We ran r2SCAN+rVV10 on Rb2AgSrCl5 in Cmc21 and found that its Ag–Cl nearest-neighbor distance is 2.50 Å, its Sr–Cl nearest-neighbor distance is 2.87 Å and its Rb–Cl nearest-neighbor distance is 3.19 Å.

We ran r2SCAN on PaNpN2Se in No. 107 and found that its E_form is -1.94 eV per atom.

When CaScSn in Pnma is calculated with r2SCAN, the volume is 28.3 A^3/atom.

We ran r2SCAN+U on Ba2VF8 in No. 12 and found that its m_n* at 5° to the bc-plane normal is 8.6 m_e.

We ran r2SCAN on Ni5AgGa4 in No. 123 and found that its color coordinate L* is 75, its a* coordinate in CIELAB color space is 4, its CIE 1976 b* coordinate is 6 and its C* (CIELAB color) is 8.

When Rb4U5O16Cl2 in No. 14 is calculated with HSE06, the calculated band gap is 3.45 eV.

We ran r2SCAN on NbPdPt in Pmmm and found that its density of states at the Fermi level is 0.58 per eV per atom.

We ran r2SCAN on NpAgSb2 in No. 129 and found that its volume is 25.3 A^3/atom.

We ran r2SCAN on La2NiGeN in P21/m and found that its density of states at the Fermi level is 0.46 per eV per atom.

We ran r2SCAN on Y2Ni4IrGa3 in P-4m2 and found that its total spin magnetic moment with spin-orbit coupling is 0.41 μB per formula unit.

We ran r2SCAN+U on CaFe2O2(AsO4)2 in No. 12 and found that its electric field gradient (EFG) V_zz at arsenic nuclei is -10.2 ×10²¹ V/m², its EFG asymmetry parameter η at the As site is 0.48, its As quadrupolar coupling constant C_Q (absolute value) is 76.9 MHz and its frequency of the uppermost As NQR line is 39.9 MHz.

We ran r2SCAN+rVV10 on K2MgP2S6 in No. 14 and found that its Mg quadrupolar coupling constant C_Q (absolute value) is 2.44 MHz, its frequency of the uppermost Mg NQR line is 0.713 MHz, its electric field gradient (EFG) V_zz at phosphorus nuclei is -0.94 ×10²¹ V/m² and its EFG asymmetry parameter η at the P site is 0.38.

We ran r2SCAN on LaCo2Ga2 in No. 139 and found that its average Bader volume of La is 21.7 Å^3, its average Bader volume of Co is 15.7 Å^3 and its average Bader volume of Ga is 18.0 Å^3.

When CsSmSe2 in No. 166 is calculated with r2SCAN+rVV10, the E_form is -2.04 eV per atom.

When La2AuGaAl6 in No. 99 is calculated with r2SCAN, the wavelength of the dip in R(λ) is 460 nm and the reflectance at the dip is 56 %.

We ran r2SCAN+rVV10 on CaSnSb in Cmcm and found that its Sb 5p electron count per atom (filled states) is 3.9 and its mean energy of the filled antimony 5p states measured from the Fermi level is -2.67 eV.

We ran r2SCAN on VMnFeIr in F-43m and found that its plasma energy ħω_p is 2.82 eV, its √⟨v_F²⟩ is 3.26 ×10⁵ m/s, its product of resistivity and mean free path is 23.0 ×10⁻¹⁶ Ω m² and its degree of spin polarization of the current is 56 %.

We ran r2SCAN on Zr6IrBi2 in No. 189 and found that its stiffness coefficient c11 is 195 GPa, its stiffness coefficient c12 is 91.1 GPa, its stiffness coefficient c13 is 76.5 GPa, its stiffness coefficient c33 is 183 GPa and its stiffness coefficient c44 is 75.1 GPa.

When Sc2PdAl3 in No. 194 is calculated with r2SCAN, the plasma energy ħω_p is 2.83 eV, the √⟨v_F²⟩ is 2.97 ×10⁵ m/s, the product of resistivity and mean free path is 19.9 ×10⁻¹⁶ Ω m², the minimum plasma frequency is 2.50 eV, the ω_p,max is 3.39 eV and the resistivity × MFP along the best axis is 13.4 ×10⁻¹⁶ Ω m².

We ran r2SCAN on TiCoNiCu in No. 47 and found that its stiffness coefficient c44 is 124 GPa, its stiffness coefficient c55 is 129 GPa and its stiffness coefficient c66 is 133 GPa.

When ScTiSb in I4/mmm is calculated with r2SCAN, the electric field gradient (EFG) V_zz at scandium nuclei is -2.25 ×10²¹ V/m², the EFG asymmetry parameter η at the Sc site is 0.01, the Sc quadrupolar coupling constant C_Q (absolute value) is 12.0 MHz, the frequency of the uppermost Sc NQR line is 2.57 MHz, the electric field gradient (EFG) V_zz at titanium nuclei is -3.05 ×10²¹ V/m² and the EFG asymmetry parameter η at the Ti site is 0.27.

When NiRh4ZnGa2 in P4/mmm is calculated with r2SCAN (remark: metallic, and in good metals electrons carry most of the heat), the K/G is 2.23, the speed of longitudinal sound waves is 5.68 km/s, the transverse speed of sound is 3.01 km/s, the mean sound speed is 3.36 km/s, the Debye characteristic temperature is 424 K and the glass limit of κ_lat is 1.2 W/mK.

We ran HSE06 on C6H8I4N4Pb in No. 15 and found that its calculated E_g (direct) is 2.38 eV, its calculated SOC-corrected band gap is 1.53 eV and its calculated minimum direct band gap with spin-orbit coupling is 1.53 eV.

We ran r2SCAN on YIr2Si in I41/amd and found that its mean imaginary dielectric constant ε₂ due to interband transitions at wavelengths of 800 to 2500 nm is 30.